Simulation summary

compound & system & functional & ground-state spin multiplicity \\
\hline
gaseous IrCp(cod) & cod: 1,5-cyclooctadiene & ωB97M-V//PBE0-D3(BJ) & 1 \\